Calculated properties

r2SCAN gives Ca2Ir5InB2 in P4/mbm a DOS at the Fermi level (SOC included) of 0.27 per eV per atom.

r2SCAN gives HfBi in Cmcm a DOS at the Fermi level (SOC included) of 0.51 per eV per atom.

r2SCAN predicts that Mg2In3Bi in P-1 has a DOS at the Fermi level (SOC included) of 0.36 per eV per atom.

r2SCAN predicts that BaAu3Ga4 in P4/mmm has a DOS at the Fermi level (SOC included) of 0.36 per eV per atom.

r2SCAN predicts that Ti3VSn2N2 in P3m1 has a DOS at the Fermi level (SOC included) of 0.58 per eV per atom.

r2SCAN predicts that Zr3NiIr2ZnGa2 in Amm2 has a DOS at the Fermi level (SOC included) of 0.57 per eV per atom.

r2SCAN predicts that YbNiSn in Pnma has a DOS at the Fermi level (SOC included) of 2.05 per eV per atom.

r²SCAN+rVV10 predicts that Ag5Te3 in I4/mcm has a DOS at the Fermi level (SOC included) of 0.18 per eV per atom.